a single Rh adatom at a close-packed step of Ni(100)
functional: transition-state theory on RPBE
remark: the same calculation in r2SCAN+rVV10 missed its lab check on barriers
step-edge diffusion hop rate per path along the lower side of the step at 25 °C: 100000 s⁻¹
step-edge diffusion hop rate per path along the lower side of the step at 100 °C: 3.3e+06 s⁻¹
step-edge diffusion hop rate per path along the lower side of the step at 250 °C: 1.8e+08 s⁻¹
step-edge diffusion hop rate per path along the lower side of the step at 400 °C: 1.6e+09 s⁻¹

In-Ga-Zn oxide (amorphous, 2:1:1 metal atomic ratio), O atom (bonded to 2 In and 2 Zn; 3.39 Å from the defect) at an O vacancy with one H 3.1 Å away (charge -1; as H on metal; the missing O was bonded to 1 Ga and 2 Zn; the metals nearest to the vacant site are Zn at 1.6 Å, Ga at 1.6 Å, Zn at 2.2 Å, Zn at 2.6 Å and In at 3.3 Å)
functional: r2SCAN meta-GGA
remark: not checked against measurements; a learned potential made the glass; the structure isn't a minimum in HSE06; it may ionize in a larger cell; metals trap two of the electrons, and in HSE06 such forms are almost never as stable as charge +1; without the cell's charged background, about 0.2 eV higher per unit of positive charge; with the core hole its sign may differ
O 1s binding energy shift in the initial-state approximation, relative to the O mean in the pristine film: 0.22 eV
initial-state O 1s core-level shift (CLS) from the same atom's binding energy in the pristine structure: 0.20 eV